DFT results

CdZn<sub>3</sub>Pt<sub>4</sub>Hf<sub>4</sub> (P-1, #2) | DFT-r2SCAN | average distance between Cd and its 12 nearest neighbours: 2.947 Å